According to rev-vdW-DF2, the formation of Mo(OH)Cl* and NH* from Mo(NH)(OH)Cl* on the Mo/N-terminated (001) facet of β-phase Mo2N (remark: a much lower path may exist) has a breaking Mo-N bond distance at the TS of 2.56 angstrom, a magnitude of the TS imaginary frequency with the slab atoms held fixed of 122 cm⁻¹, a net adsorbate charge at the transition state from Bader analysis of -1.23 e and a ZPE correction to Ea,fwd of -0.03 eV. According to rev-vdW-DF2, the reaction Mo(N(CH3)2)4* → Mo(N(CH3)2)3* + N(CH3)2* on Mo(110) precovered with 11.4 O per nm² (A = 1.75 nm²) (remark: the layer has a lower arrangement that the search missed; the saddle has no imaginary mode on a rigid slab; the layer rearranges into a higher form than its reference, and a lower one may exist; getting through the layer probably has a higher barrier) has a breaking Mo-N bond distance at the TS of 2.52 angstrom, a net adsorbate charge at the transition state from Bader analysis of 0.64 e and a ZPE correction to Ea,fwd of 0.13 eV.